| compound | symmetry | system | method | volume [Å³/atom] |
|---|---|---|---|---|
| ordered Sn₀.₂Si₀.₄Ge₀.₄ | Cm, No. 8 | at 1 GPa | r2SCAN meta-GGA | 23 |
| BaMg | Fd-3m | - | PET-OMat-S (machine-learned potential) | 37 |
| Ti₂RuAl | Immm, No. 71 | - | MS2 | 15 |
| Sr₃Ga₄ | Immm, No. 71 | - | vdW-DF3-opt2 | 28 |